Task: estimate the r2SCAN result for Mn2CoGe (#119).
Answer: calculated energy band gap 0.00 eV

Task: estimate the r2SCAN result for BaAl2Ge (C2/m) (no spin).
Answer: mass density 4.27 g/cm³, energy of cohesion 3.70 eV per atom and density of states at the Fermi level 0.312 per eV per atom